Computed values

## monoclinic CuCr3O8 (No. 12)
r²SCAN+U and PBEsol+U results
low-frequency dielectric constant: 17

## monoclinic Ca2GaIrO6 (No. 12)
PBEsol+U results
low-frequency dielectric constant: 29